Relaxed structures from a DFT study of a Ga vacancy near the interface of SiO2 on the polar faces of GaN

They can include metastable forms and reference structures, such as a clean host or a free molecule. Learned potentials proposed many of the starting structures, and made any amorphous part.

A periodic cell (Ga78H6N75O73Si33, charge +4, net moment 1 μB), relaxed in HSE06:
265
Lattice="11.4786 0 0 -0.4415 11.4701 0 0.483 -0.349 25.1699" pbc="T T T"
N 2.25 8.885 0.275
N 8.412 7.253 0.522
Ga 4.06 9.487 0.506
N 5.386 8.041 0.619
N 9.387 4.202 0.693
N 3.271 5.817 0.741
N 0.109 6.525 0.692
N 1.902 0.481 0.829
N 6.236 4.928 0.788
N 10.697 9.588 0.842
N 10.325 1.21 0.907
N 7.168 1.916 0.895
N 4.099 2.721 0.947
N 1.042 3.509 0.85
N 7.675 10.36 0.896
Ga 1.879 7.114 1.181
Ga 10.24 7.763 1.239
Ga 11.138 4.769 1.328
Ga 8.026 5.444 1.251
Ga 7.102 8.548 1.336
Ga 1.027 10.123 1.26
Ga 8.975 2.448 1.411
Ga 2.795 4.055 1.419
Ga 5.038 6.302 1.375
Ga 6.736 0.129 1.471
Ga 3.654 0.931 1.478
Ga 0.576 1.739 1.482
Ga 5.865 3.209 1.521
Ga 9.451 10.922 1.5
N 4.489 10.985 1.456
N 8.118 5.509 3.243
N 1.943 7.135 3.194
N 10.234 7.818 3.235
N 1.023 10.145 3.247
N 11.19 4.763 3.289
N 6.841 0.213 3.414
N 3.609 1.066 3.428
N 0.589 1.733 3.406
N 8.985 2.48 3.365
N 5.883 3.259 3.436
N 2.839 4.138 3.356
N 6.921 8.38 3.45
N 9.364 10.846 3.42
N 5.211 6.597 3.474
Ga 5.051 -0.034 3.921
Ga 0.106 6.533 3.898
Ga 1.883 0.454 4.022
Ga 10.294 1.206 4.03
Ga 1.046 3.534 3.992
Ga 9.442 4.254 3.967
Ga 6.432 5.01 4.017
Ga 3.258 5.918 3.992
Ga 8.554 7.217 3.984
Ga 10.693 9.584 3.958
Ga 7.259 2.007 4.052
Ga 4.092 2.834 4.064
N 5.765 7.777 4.088
Ga 2.006 8.791 4.051
Ga 7.597 10.355 4.068
N 5.593 7.953 5.479
N 4.576 11.114 5.827
N 1.905 0.405 5.941
N 1.04 3.492 5.911
N 9.42 4.259 5.904
N 6.373 5.002 5.926
N 3.272 5.805 5.894
N 0.176 6.549 5.85
N 8.573 7.269 5.902
N 2.374 8.847 5.877
N 10.786 9.577 5.89
N 10.314 1.183 5.96
N 7.21 1.946 5.961
N 4.115 2.74 5.98
N 7.668 10.333 5.961
Ga 5.037 6.227 6.548
Ga 4.128 9.372 6.476
Ga 6.794 0.161 6.59
Ga 3.658 0.935 6.568
Ga 0.612 1.714 6.6
Ga 8.982 2.474 6.574
Ga 5.898 3.228 6.607
Ga 2.771 4.019 6.594
Ga 11.188 4.748 6.553
Ga 8.117 5.504 6.638
Ga 1.933 7.035 6.553
Ga 10.332 7.81 6.567
Ga 7.296 8.549 6.558
Ga 1.016 10.138 6.64
Ga 9.462 10.851 6.583
N 1.952 7.06 8.44
N 4.18 9.309 8.416
N 6.789 0.151 8.51
N 3.673 0.908 8.49
N 0.637 1.689 8.533
N 8.954 2.465 8.478
N 5.876 3.247 8.519
N 2.744 4.029 8.504
N 11.174 4.73 8.476
N 5.029 6.299 8.477
N 10.297 7.811 8.491
N 7.217 8.555 8.485
N 9.471 10.82 8.502
N 8.069 5.515 8.565
N 1.049 10.105 8.566
Ga 0.181 6.529 9.043
Ga 10.302 1.186 9.051
Ga 4.078 2.74 9.082
Ga 2.381 8.81 9.14
Ga 4.574 11.137 9.118
Ga 7.195 1.961 9.16
Ga 1.001 3.476 9.234
Ga 9.411 4.227 9.169
Ga 3.251 5.788 9.185
Ga 8.546 7.29 9.217
Ga 5.491 8.038 9.205
Ga 7.703 10.35 9.172
Ga 1.938 0.419 9.268
Ga 6.297 5.001 9.266
Ga 10.776 9.548 9.254
N 10.258 1.193 10.91
N 4.006 2.766 10.947
N 0.244 6.529 10.892
N 7.143 1.963 11.086
N 9.383 4.214 11.087
N 3.26 5.781 11.084
N 2.42 8.816 11.068
N 7.764 10.372 11.102
N 4.554 11.155 11.072
N 0.918 3.439 11.233
N 8.533 7.282 11.168
N 5.506 8.063 11.194
N 1.955 0.417 11.293
N 6.234 4.97 11.251
N 10.811 9.49 11.252
Ga 4.164 9.358 11.509
Ga 6.822 0.164 11.704
Ga 0.451 1.574 11.748
Ga 8.941 2.423 11.688
Ga 5.735 3.126 11.741
Ga 11.127 4.855 11.657
Ga 10.369 7.595 11.718
Ga 9.559 10.915 11.704
Ga 3.78 1.06 11.763
Ga 2.745 4.015 11.799
Ga 8.039 5.462 11.787
Ga 1.93 7.013 11.786
Ga 7.292 8.626 11.89
Ga 1.12 10.037 11.922
Ga 4.929 6.278 11.983
O 10.621 6.066 13.081
O 10.958 0.333 13.193
O 4.882 2.034 13.191
H 2.793 3.987 13.324
H 1.721 6.934 13.296
O 8.916 1.96 13.427
O 6.152 11.231 13.412
O 8.184 5.323 13.565
O 1.471 9.703 13.644
O 7.401 8.918 13.675
O 4.76 6.413 13.787
Si 9.804 0.914 14.267
Si 9.596 5.576 14.278
Si 7.046 10.33 14.401
O 8.468 11.104 14.719
Si 4.93 2.4 14.812
O 6.03 3.605 14.894
O 3.529 10.587 14.943
O 10.126 4.226 14.959
O 3.095 8.029 14.989
Si 2.352 9.458 14.959
Si 3.905 6.641 15.149
O 3.467 2.865 15.304
O 2.818 5.431 15.331
O 9.605 6.798 15.331
O 10.554 1.661 15.476
O 5.402 1.162 15.713
O 0.951 3.479 15.699
O 6.078 10.222 15.708
Si 2.469 3.974 15.94
Si 10.864 3.184 15.952
Si 4.704 11.051 15.961
O 7.366 5.761 16.069
Si 6.747 4.248 16.205
O 1.463 9.603 16.284
Si 8.485 6.885 16.482
O 4.778 6.732 16.55
O 8.112 8.455 16.693
O 7.853 3.211 16.751
O 10.41 9.818 16.832
O 5.589 4.387 17.331
O 10.308 3.311 17.485
O 2.616 4.035 17.527
Si 0.408 9.575 17.472
Si 8.95 9.592 17.491
O 4.168 10.82 17.473
O 8.048 10.917 17.714
Si 5.234 5.88 17.872
O 9.075 6.43 17.919
Si 8.79 3.141 18.078
O 0.475 8.149 18.263
O 0.769 10.787 18.509
O 6.557 6.364 18.731
O 8.557 1.756 18.88
Si 2.701 4.824 18.911
O 4.014 5.778 18.925
Si 4.804 -0.175 18.998
Si 7.938 0.276 18.996
O 9.329 9.16 19.02
O 6.351 0.254 19.139
O 8.328 4.3 19.128
Si 8.089 5.903 19.09
O 1.4 5.758 19.162
O 3.923 1.141 19.348
Si 0.928 7.254 19.528
Si 1.07 -0.146 20.024
O 2.837 3.642 19.997
O 3.958 10.019 19.973
O 2.2 7.992 20.212
O 1.537 1.381 20.28
Si 3.013 2.081 20.308
Si 9.352 10.067 20.353
O 7.999 10.975 20.383
O 8.545 6.559 20.504
O 10.577 11.104 20.501
O 11.18 7.12 20.613
Si 2.758 9.355 20.84
O 1.568 10.428 20.995
Si 9.732 7.34 21.263
O 9.394 8.92 21.487
O 3.755 2.147 21.769
O 5.462 0.206 21.873
O 3.161 8.976 22.406
Si 4.815 1.432 22.717
Ga 6.042 10.59 22.729
O 9.673 6.79 22.844
O 1.013 7.648 23.417
O 6.007 2.185 23.527
O 11.048 4.579 23.531
O 6.991 6.614 23.535
O 9.789 2.203 23.649
O 4.922 4.449 23.556
O 2.335 5.091 23.642
Si 2.139 8.736 23.648
O 7.814 -0.292 23.718
O 8.338 4.387 23.673
O 4.331 6.914 23.702
O 5.513 9.133 23.71
O 1.21 1.25 23.769
O 8.197 8.664 23.841
O 1.474 10.208 23.85
O 3.875 0.672 23.88
Ga 6.594 3.934 23.926
Ga 0.725 5.908 23.866
Si 8.535 7.083 23.924
O 9.924 10.647 23.93
Si 9.789 3.753 24.037
Si 5.768 7.551 24.017
Ga 10.93 0.903 24.087
Si 3.806 5.412 24.086
Si 2.355 0.245 24.227
Si 8.461 10.164 24.302
H 7.603 1.527 25.042
H 1.546 3.096 24.998
H 11.118 9.376 24.998
H 4.675 2.344 25.101

A periodic cell (Ga78H6N75O73Si33, charge +3), relaxed in HSE06:
265
Lattice="11.4786 0 0 -0.4415 11.4701 0 0.483 -0.349 25.1699" pbc="T T T"
N 2.279 8.893 0.311
N 8.455 7.282 0.479
Ga 4.097 9.477 0.606
N 9.371 4.241 0.701
N 3.265 5.819 0.75
N 0.115 6.536 0.699
N 5.431 8.06 0.673
N 1.916 0.492 0.844
N 1.031 3.523 0.848
N 6.215 4.973 0.817
N 10.713 9.614 0.839
N 7.711 10.469 0.787
N 10.335 1.253 0.892
N 7.164 1.963 0.897
N 4.109 2.729 0.962
Ga 1.876 7.11 1.208
Ga 11.127 4.785 1.34
Ga 8.011 5.505 1.256
Ga 10.249 7.786 1.254
Ga 1.042 10.129 1.279
Ga 8.976 2.481 1.415
Ga 2.786 4.05 1.411
Ga 5.007 6.344 1.447
Ga 7.217 8.642 1.362
Ga 6.781 0.162 1.475
Ga 3.663 0.943 1.506
Ga 0.581 1.751 1.487
N 4.516 11.003 1.528
Ga 9.461 10.96 1.486
Ga 5.868 3.249 1.551
N 1.909 7.083 3.22
N 10.293 7.81 3.245
N 7.323 8.639 3.219
N 11.164 4.754 3.303
N 8.068 5.561 3.26
N 1.075 10.12 3.259
N 6.887 0.243 3.416
N 0.599 1.719 3.409
N 8.98 2.514 3.371
N 2.781 4.044 3.352
N 9.456 10.922 3.407
N 3.624 1.04 3.452
N 5.87 3.286 3.465
N 4.986 6.476 3.543
Ga 4.645 11.363 3.84
Ga 0.084 6.528 3.9
Ga 8.485 7.35 3.899
Ga 10.71 9.586 3.932
Ga 1.893 0.433 4.021
Ga 10.3 1.233 4.019
Ga 7.253 2.018 4.049
Ga 1.003 3.503 3.995
Ga 9.392 4.3 3.962
Ga 6.381 5.062 4.05
Ga 3.127 5.784 4.005
Ga 7.671 10.317 3.964
Ga 4.09 2.8 4.072
Ga 2.051 8.747 4.054
N 4.874 7.712 4.204
N 5.055 7.775 5.447
N 4.565 11.069 5.796
N 1.886 0.383 5.947
N 0.998 3.462 5.921
N 9.384 4.262 5.914
N 3.188 5.723 5.919
N 0.144 6.519 5.868
N 8.526 7.271 5.891
N 2.311 8.822 5.908
N 10.753 9.568 5.888
N 7.659 10.331 5.928
N 10.296 1.192 5.964
N 7.194 1.927 5.968
N 4.094 2.711 5.997
N 6.35 4.971 5.967
Ga 3.657 0.891 6.542
Ga 10.323 7.789 6.546
Ga 4.082 9.342 6.47
Ga 6.772 0.132 6.553
Ga 0.594 1.689 6.598
Ga 8.957 2.472 6.569
Ga 5.883 3.193 6.61
Ga 2.724 3.957 6.61
Ga 11.155 4.726 6.554
Ga 8.086 5.508 6.638
Ga 4.963 6.108 6.593
Ga 1.896 7.006 6.564
Ga 0.987 10.111 6.63
Ga 9.457 10.868 6.559
Ga 7.521 8.631 6.689
N 4.159 9.287 8.425
N 6.771 0.128 8.499
N 3.661 0.878 8.482
N 0.62 1.665 8.537
N 8.935 2.449 8.482
N 5.855 3.222 8.531
N 2.72 3.995 8.524
N 11.152 4.708 8.485
N 4.999 6.263 8.509
N 1.932 7.034 8.455
N 10.273 7.794 8.489
N 7.217 8.549 8.544
N 9.449 10.805 8.496
N 8.048 5.504 8.579
N 1.026 10.083 8.569
Ga 10.284 1.17 9.046
Ga 0.159 6.508 9.038
Ga 4.06 2.707 9.08
Ga 2.36 8.789 9.135
Ga 4.56 11.11 9.11
Ga 7.176 1.937 9.152
Ga 0.977 3.451 9.235
Ga 9.388 4.209 9.166
Ga 3.219 5.755 9.202
Ga 8.543 7.258 9.25
Ga 5.461 8.014 9.197
Ga 10.755 9.532 9.245
Ga 7.688 10.365 9.198
Ga 1.924 0.394 9.253
Ga 6.28 4.973 9.274
N 10.243 1.171 10.909
N 0.226 6.51 10.89
N 3.991 2.741 10.95
N 7.131 1.941 11.085
N 9.366 4.195 11.09
N 3.239 5.755 11.103
N 2.402 8.793 11.068
N 7.751 10.36 11.122
N 4.543 11.132 11.076
N 0.901 3.417 11.237
N 8.521 7.261 11.195
N 5.492 8.041 11.194
N 1.941 0.397 11.287
N 6.222 4.947 11.262
N 10.796 9.471 11.256
Ga 4.146 9.334 11.499
Ga 11.111 4.834 11.648
Ga 6.803 0.15 11.714
Ga 0.439 1.555 11.739
Ga 8.928 2.401 11.685
Ga 5.722 3.103 11.739
Ga 10.36 7.579 11.723
Ga 9.55 10.898 11.708
Ga 3.764 1.034 11.755
Ga 2.728 3.985 11.805
Ga 8.025 5.436 11.797
Ga 1.909 6.994 11.787
Ga 7.274 8.609 11.897
Ga 1.109 10.02 11.913
Ga 4.916 6.255 11.979
O 10.62 6.045 13.078
O 10.953 0.318 13.195
O 4.88 2.024 13.196
H 2.764 3.941 13.33
H 1.692 6.935 13.297
O 8.918 1.953 13.431
O 6.153 11.242 13.429
O 8.186 5.293 13.575
O 1.48 9.718 13.639
O 7.378 8.912 13.682
O 4.771 6.38 13.788
Si 9.804 0.904 14.267
Si 9.6 5.559 14.275
Si 7.041 10.327 14.409
O 8.47 11.093 14.723
Si 4.939 2.4 14.811
O 6.039 3.607 14.885
O 3.124 8.034 14.945
Si 2.368 9.459 14.945
O 3.535 10.597 14.945
O 10.142 4.218 14.961
Si 3.91 6.638 15.138
O 3.481 2.872 15.31
O 2.812 5.438 15.33
O 9.611 6.794 15.313
O 10.559 1.652 15.475
O 5.41 1.168 15.723
O 0.964 3.466 15.703
O 6.077 10.224 15.721
Si 2.477 3.978 15.941
Si 10.876 3.174 15.951
Si 4.706 11.058 15.97
O 7.362 5.785 16.051
Si 6.756 4.265 16.187
O 1.49 9.572 16.278
O 4.776 6.741 16.542
Si 8.492 6.899 16.462
O 7.873 3.24 16.73
O 8.138 8.474 16.662
O 10.446 9.827 16.813
O 5.601 4.399 17.317
O 10.322 3.311 17.483
O 2.629 4.044 17.526
Si 0.438 9.573 17.467
Si 8.98 9.61 17.464
O 4.162 10.826 17.478
O 8.082 10.939 17.678
Si 5.246 5.891 17.862
O 9.083 6.44 17.895
Si 8.798 3.158 18.065
O 0.496 8.151 18.265
O 0.817 10.789 18.491
O 6.57 6.382 18.71
O 8.553 1.772 18.854
Si 2.722 4.828 18.912
O 4.032 5.785 18.919
Si 4.823 -0.178 19.006
Si 7.962 0.281 18.97
O 9.351 9.171 18.988
O 6.375 0.239 19.113
O 8.337 4.317 19.111
Si 8.102 5.921 19.074
O 1.422 5.764 19.159
O 3.96 1.148 19.36
Si 0.949 7.259 19.534
Si 1.106 -0.142 20.008
O 2.868 3.646 19.993
O 3.981 10.015 19.975
O 2.22 7.997 20.217
O 1.566 1.388 20.26
Si 3.041 2.086 20.317
Si 9.383 10.079 20.323
O 8.039 10.99 20.341
O 8.559 6.583 20.477
O 10.608 11.116 20.456
O 11.197 7.111 20.604
Si 2.783 9.356 20.855
O 1.594 10.435 20.987
Si 9.749 7.349 21.254
O 9.439 8.934 21.45
O 3.762 2.157 21.781
O 5.456 0.214 21.885
O 3.195 8.982 22.413
Si 4.828 1.448 22.734
O 9.675 6.8 22.817
Ga 6.02 10.594 22.765
O 1.054 7.665 23.43
O 6.011 2.212 23.537
O 4.924 4.478 23.547
O 11.043 4.619 23.537
O 7.881 -0.244 23.57
O 9.819 2.247 23.639
O 2.349 5.119 23.628
O 7.011 6.669 23.552
O 8.327 4.395 23.672
O 4.351 6.941 23.744
Si 2.187 8.742 23.677
O 1.25 1.268 23.768
O 8.257 8.719 23.781
O 5.528 9.166 23.786
O 3.901 0.688 23.903
Ga 0.74 5.928 23.891
Si 8.563 7.139 23.919
O 1.526 10.218 23.856
O 9.986 10.699 23.854
Si 9.785 3.79 24.048
Ga 6.587 3.971 23.962
Ga 10.96 0.95 24.083
Si 3.813 5.436 24.104
Si 5.788 7.576 24.085
Si 2.38 0.257 24.246
Si 8.511 10.232 24.223
H 7.596 1.581 25.044
H 1.526 3.107 24.996
H 11.143 9.393 24.994
H 4.698 2.341 25.119

A periodic cell (Ga78H6N75O73Si33, charge +3), relaxed in HSE06:
265
Lattice="11.4786 0 0 -0.4415 11.4701 0 0.483 -0.349 25.1699" pbc="T T T"
N 2.288 8.862 0.307
N 8.455 7.245 0.474
Ga 4.112 9.418 0.615
N 9.38 4.198 0.671
N 6.25 4.878 0.715
N 3.248 5.759 0.67
N 0.129 6.501 0.682
N 5.431 7.993 0.651
N 1.918 0.458 0.845
N 1.031 3.484 0.838
N 10.718 9.578 0.84
N 7.706 10.412 0.801
N 10.339 1.213 0.891
N 7.174 1.897 0.892
N 4.109 2.687 0.959
Ga 8.012 5.453 1.224
Ga 1.901 7.069 1.182
Ga 10.256 7.746 1.237
Ga 11.13 4.752 1.319
Ga 1.048 10.094 1.271
Ga 8.979 2.446 1.398
Ga 2.787 4.021 1.405
Ga 5.012 6.219 1.397
Ga 7.19 8.579 1.359
Ga 6.783 0.112 1.488
Ga 3.664 0.906 1.507
Ga 0.583 1.72 1.484
Ga 5.88 3.198 1.525
Ga 9.461 10.921 1.48
N 4.511 10.947 1.563
N 8.08 5.527 3.231
N 1.937 7.083 3.209
N 10.296 7.789 3.239
N 7.319 8.611 3.234
N 2.758 4.03 3.35
N 11.165 4.742 3.29
N 4.984 6.209 3.291
N 1.065 10.114 3.264
N 6.887 0.205 3.435
N 0.594 1.705 3.41
N 8.987 2.49 3.362
N 5.89 3.212 3.444
N 9.453 10.9 3.408
N 3.618 1.025 3.459
Ga 4.637 11.358 3.835
Ga 9.39 4.285 3.939
Ga 6.327 5.057 3.941
Ga 3.267 5.804 3.92
Ga 0.113 6.51 3.878
Ga 8.491 7.303 3.885
Ga 10.706 9.566 3.921
Ga 1.887 0.428 4.02
Ga 10.301 1.218 4.009
Ga 7.26 1.993 4.037
Ga 4.091 2.807 4.036
Ga 1.01 3.5 3.977
Ga 2.032 8.738 4.047
Ga 7.681 10.3 3.971
N 5.227 8.16 4.437
N 5.399 7.989 5.545
N 4.557 11.116 5.829
N 1 3.481 5.917
N 9.384 4.272 5.903
N 6.336 5.015 5.921
N 3.232 5.783 5.894
N 0.163 6.534 5.861
N 8.532 7.282 5.889
N 2.331 8.841 5.912
N 10.75 9.573 5.888
N 7.659 10.341 5.94
N 1.888 0.397 5.956
N 10.298 1.198 5.963
N 7.2 1.939 5.967
N 4.096 2.753 5.981
Ga 3.644 0.963 6.546
Ga 11.154 4.743 6.539
Ga 10.326 7.791 6.538
Ga 6.779 0.152 6.567
Ga 0.591 1.709 6.593
Ga 8.963 2.485 6.559
Ga 5.893 3.213 6.582
Ga 2.721 3.998 6.582
Ga 8.079 5.519 6.612
Ga 1.913 7.018 6.56
Ga 0.957 10.134 6.635
Ga 9.453 10.879 6.558
Ga 4.936 6.006 6.677
Ga 7.519 8.637 6.699
Ga 3.913 9.562 6.66
N 6.766 0.15 8.515
N 3.655 0.91 8.491
N 0.617 1.686 8.537
N 8.934 2.468 8.477
N 5.854 3.251 8.516
N 2.718 4.029 8.51
N 11.148 4.729 8.477
N 4.993 6.284 8.548
N 1.932 7.059 8.46
N 10.268 7.812 8.487
N 4.129 9.335 8.522
N 9.444 10.823 8.5
N 8.04 5.522 8.567
N 7.209 8.569 8.556
N 1.02 10.104 8.578
Ga 10.281 1.19 9.044
Ga 0.152 6.526 9.036
Ga 7.176 1.965 9.15
Ga 4.057 2.744 9.08
Ga 0.974 3.474 9.225
Ga 9.386 4.23 9.156
Ga 3.199 5.777 9.228
Ga 8.539 7.273 9.248
Ga 5.464 8.04 9.223
Ga 2.321 8.8 9.192
Ga 7.685 10.385 9.207
Ga 4.561 11.175 9.166
Ga 1.917 0.42 9.262
Ga 6.291 4.986 9.291
Ga 10.743 9.551 9.25
N 10.238 1.193 10.908
N 0.222 6.533 10.89
N 3.987 2.77 10.951
N 7.125 1.967 11.086
N 9.36 4.217 11.083
N 3.228 5.778 11.124
N 2.389 8.813 11.111
N 7.745 10.383 11.131
N 4.536 11.164 11.114
N 0.895 3.441 11.23
N 8.513 7.281 11.196
N 5.482 8.067 11.211
N 1.936 0.421 11.298
N 6.218 4.968 11.271
N 10.788 9.492 11.262
Ga 4.137 9.362 11.524
Ga 11.104 4.855 11.644
Ga 6.805 0.179 11.732
Ga 0.431 1.58 11.741
Ga 8.925 2.425 11.683
Ga 5.717 3.126 11.747
Ga 10.353 7.598 11.726
Ga 9.544 10.922 11.712
Ga 3.754 1.069 11.778
Ga 2.717 4.004 11.814
Ga 8.024 5.457 11.803
Ga 1.894 7.009 11.818
Ga 7.271 8.632 11.905
Ga 1.092 10.049 11.941
Ga 4.911 6.275 11.994
O 10.609 6.062 13.076
O 10.957 0.345 13.192
O 4.869 2.045 13.201
H 2.746 3.941 13.338
H 1.662 6.932 13.324
O 8.916 1.968 13.428
O 6.16 11.27 13.445
O 8.182 5.302 13.578
O 7.374 8.931 13.689
O 1.457 9.737 13.665
O 4.766 6.391 13.8
Si 9.806 0.924 14.268
Si 9.596 5.573 14.279
Si 7.045 10.346 14.419
O 8.479 11.107 14.72
Si 4.932 2.416 14.819
O 6.033 3.62 14.886
O 3.115 8.045 14.943
O 3.541 10.603 14.937
O 10.142 4.233 14.961
Si 2.365 9.473 14.957
Si 3.904 6.651 15.15
O 3.473 2.886 15.314
O 2.807 5.45 15.342
O 9.606 6.807 15.316
O 10.557 1.67 15.477
O 5.402 1.181 15.724
O 0.959 3.483 15.714
O 6.082 10.242 15.728
Si 10.872 3.191 15.959
Si 2.473 3.99 15.954
Si 4.704 11.069 15.972
O 7.356 5.797 16.051
Si 6.751 4.279 16.19
O 1.504 9.589 16.299
Si 8.488 6.908 16.469
O 4.767 6.758 16.553
O 7.867 3.251 16.73
O 8.137 8.482 16.672
O 10.451 9.821 16.808
O 5.593 4.413 17.316
O 10.312 3.325 17.486
O 2.631 4.046 17.538
Si 0.438 9.568 17.477
Si 8.987 9.615 17.469
O 4.154 10.831 17.473
O 8.093 10.947 17.677
Si 5.24 5.902 17.87
O 9.079 6.442 17.898
Si 8.788 3.166 18.069
O 0.497 8.136 18.255
O 0.802 10.778 18.509
O 6.566 6.392 18.712
O 8.546 1.778 18.853
Si 2.724 4.826 18.929
O 4.029 5.79 18.929
Si 4.823 -0.181 19.005
Si 7.964 0.282 18.97
O 9.367 9.181 18.992
O 6.376 0.231 19.102
O 8.324 4.323 19.115
Si 8.096 5.927 19.08
O 1.421 5.757 19.173
O 3.961 1.145 19.36
Si 0.946 7.255 19.535
Si 1.105 -0.142 20.024
O 2.88 3.641 20.003
O 3.979 10.008 19.964
O 2.212 8.003 20.212
O 1.565 1.389 20.256
Si 3.043 2.079 20.323
Si 9.385 10.082 20.333
O 8.042 10.995 20.339
O 8.554 6.589 20.48
O 10.611 11.116 20.485
O 11.191 7.114 20.598
Si 2.785 9.355 20.856
O 1.606 10.443 20.998
Si 9.747 7.348 21.259
O 9.431 8.932 21.454
O 3.76 2.126 21.787
O 5.46 0.181 21.878
O 3.203 8.972 22.407
Si 4.831 1.413 22.732
O 9.685 6.789 22.816
Ga 6.01 10.562 22.778
O 1.071 7.632 23.421
O 6.011 2.169 23.536
O 4.949 4.455 23.478
O 11.059 4.584 23.516
O 2.356 5.079 23.531
O 7.014 6.634 23.529
O 7.872 -0.279 23.59
O 9.835 2.203 23.616
O 8.353 4.355 23.597
O 4.347 6.909 23.707
Si 2.201 8.71 23.674
O 1.254 1.227 23.764
O 8.247 8.685 23.781
O 5.523 9.131 23.789
O 3.907 0.642 23.898
Ga 6.608 3.933 23.932
Ga 0.762 5.887 23.865
Si 8.559 7.106 23.912
O 1.525 10.179 23.862
O 9.977 10.658 23.869
Si 9.796 3.752 24.01
Si 3.815 5.387 24.037
Ga 10.965 0.909 24.081
Si 5.784 7.532 24.068
Si 2.384 0.219 24.245
Si 8.502 10.193 24.235
H 7.605 1.51 25.039
H 1.525 3.063 24.986
H 11.148 9.363 24.995
H 4.695 2.302 25.115
